Simulation summary

Crystal  Symmetry  Case  Theory  Cell length a [Å]  c [Å]  Mass density [g/cm3]  avg. NN distance r$_{NN}$ [Å]  Shortest center-to-vertex distance in the Ta coordination polyhedron [Å]  Maximum distance from Ta to its first-shell neighbors [Å]
tetragonal Ca$_{3}$BiTaO$_{7}$  I4mm  P = 0.5 GPa  PBE+D3(BJ)  3.858  25.74  5.394  2.101  1.925  2.077